Ru at the Σ5 (210)[001] symmetric tilt grain boundary in bcc W (substituting for W 1.1 Å from the boundary plane, one solute atom per 0.90 nm²) was studied in r²SCAN (remark: this method missed its lab check), where its segregation energy ΔE_seg from a bulk W substitutional site (negative if bound) equals -1.26 eV.